crystal	symmetry	case	theory	remark	energy relative to the unstrained cell [meV/atom]
AgInBi₂	Immm	(001) in-plane biaxial strain of +2%, no out-of-plane cell relaxation	PBE	doubtful	7.235